First-principles data

| Crystal | Space group | Functional | ΔH_f [eV per atom] |
|---|---|---|---|
| Sr3Rh3Ga8 intermetallic | Immm | DFT (r2SCAN) | -0.6 |